First-principles data

I elimination from adsorbed cyclo[C(CH3)(SiI2)CHCHCHCH] to cyclo[C(CH3)(SiI)CHCHCHCH]* and I* on the ZrSi2(021) surface terminated by Si (axes c < a < b) / RPBE//rev-vdW-DF2 (remark: the saddle has no imaginary mode on a rigid slab; the barrier may be too low, as DFT didn't follow the whole path) / E_a from the adsorbed reactant: 0.03 eV
Mo (space group Im-3m), cleavage fracture on a (100) plane decorated with Pt_Mo substitutional defects, Pt coverage 2.52 atoms nm⁻² or 1 per 4 primitive 1×1 cells, no net cell charge, cleavage through a 1.58 Å interlayer gap / PBEsol on rescaled r2SCAN geometries (remark: not checked against measurements; may be of another magnetic state) / Griffith work of fracture after relaxation (both fracture surfaces together): 6.18 J/m^2
a-InGaZnO4 at a low density of 5.53 g/cm³, In atom (neighbours O at 2.08, 2.13, 2.13, 2.22 and 2.39 Å; nearest metal Zn at 3.13 Å; 2.81 Å from the defect) at an O vacancy with one H 3.2 Å away (charge 0; as H on metal; the missing O was bonded to 3 In and 1 Ga; the metals nearest to the vacant site are In at 1.9 Å, Zn at 2.1 Å, In at 2.3 Å, Ga at 3.0 Å and Ga at 3.5 Å) / HSE06 on r2SCAN geometries (remark: not checked against measurements; a learned potential made the glass; this method's Ga and In couplings were 30 to 70% too small in two measured radicals; the isotropic part lacks core polarization; this form is never the stable one in HSE06) / ¹¹⁵In isotropic hyperfine coupling constant: 299 MHz / A_min(¹¹⁵In) (hyperfine principal value of smallest magnitude): 292 MHz / ¹¹⁵In hyperfine coupling tensor principal component (intermediate in magnitude): 293 MHz / principal hyperfine parameter A_ii of ¹¹⁵In (largest in magnitude): 313 MHz
InAl7N8 (space group Cm), Ce on Al's site, an ordered alloy, on the 2a site with 4 N neighbours at a mean 1.91 Å / r²SCAN / minimum Ce–N interatomic distance in charge state +1: 2.17 Å / cerium displacement from the lattice site in the +1 charge state: 0.06 Å / minimum Ce–N interatomic distance in charge state 0: 2.25 Å / cerium displacement from the lattice site in the 0 charge state: 0.04 Å
Zn2SnO4 (P4122) with 3.12% of the Zn atoms replaced by Ti (7.7×10²⁰ cm⁻³), uncharged dopants in a regular array, each next to 6 oxygen atoms, r2SCAN lattice as before doping, SOC ignored / TASK on r2SCAN geometries (remark: not checked against measurements) / Fermi energy measured from the bottom of the conduction band in the dopant-free host with as many added electrons and a uniform neutralizing background: 0.893 eV
low-cristobalite SiO2(101) with 4.9 single silanol groups per square nanometre, reaction Ni(CO)4 → Ni(CO)3* + CO (neutral ligand's displacement), periodic surface cell, 1.63 nm² / transition-state theory on HSE06-D3(BJ)//r2SCAN+rVV10 (remark: not checked against measurements) / log₁₀ of the first-order rate constant for reaction from the adsorbed state, in s⁻¹, at 300 °C: 4.7 / log₁₀ of the first-order rate constant for reaction from the adsorbed state, in s⁻¹, at 400 °C: 6.0
Si, substitutional Te paired with substitutional Se, charge +1, spin 1/2, about C3v symmetry, nucleus: Si with 3 Si at 2.33 to 2.34 Å and 1 Se at 2.41 Å, with the most spin, mean of 3 alike / PBEsol on HSE06 geometries (remark: probably depends on the cell's size; sensitive to the k-mesh; the isotropic part lacks core polarization) / A_iso(²⁹Si): -12.2 MHz / axial component b of the ²⁹Si hyperfine tensor (A∥ = a + 2b): -8.16 MHz
the aqueous cleavage of the Si-C bond of SiF3-CH2CH2SiH3 (a cluster model of SiC or SiCO) by F⁻, 3 further explicit waters, etchant at 1 mol/L, associative path / r2SCAN-D4/SMD//B3LYP-D4 (remark: this method missed its lab check) / ΔG(separated reactants → reactant complex) at 25 °C: 26.4 kJ/mol / Gibbs energy of the first transition state relative to the separated reactants (Si-F forms and Si-O forms, 25 °C): 86.0 kJ/mol / Gibbs free energy of the intermediate (adduct) relative to the separated reactants at 25 °C: 15.5 kJ/mol / Gibbs free energy of TS2 (Si–C bond cleavage with H transfer) relative to the separated reactants at 25 °C: 103.5 kJ/mol / G(product complex) − G(separated reactants) at 25 °C: -113.4 kJ/mol